δ-UO3, (1 0 0) facet, on: anion | r²SCAN | adsorption energy of H on an anion: -0.38 eV
zeta-V2O5, (2 0 1) facet, on: anion | r²SCAN+rVV10 | adsorption energy of H on an anion: -1.07 eV
Ba2YFeO5 (space group P21/c), (001) surface | r²SCAN+U | adsorption energy of H on an anion: -0.60 eV
MoO3 (space group No. 4), (0 0 1) facet, on: anion | r²SCAN | adsorption energy of H on an anion: -1.03 eV
Mn3Si2O(PO4)6 (space group P-31c), (0001) surface, on: anion | r²SCAN+U | adsorption energy of H on an anion: -3.21 eV
Ag3(SO4)4 (space group No. 2), (1 1 0) facet, on: anion | r²SCAN | adsorption energy of H on an anion: -2.13 eV
Sr8AlV3O16 (space group No. 12), (1 0 0) facet, on: anion | r²SCAN+U | adsorption energy of H on an anion: -0.98 eV
Ba4Mo3O12(AsO4) (space group No. 5), (0 1 1) facet, on: anion | r²SCAN | adsorption energy of H on an anion: -2.91 eV
MnTi23O48 (space group No. 8), (0 0 1) facet, on: anion | r²SCAN+U | adsorption energy of H on an anion: -2.01 eV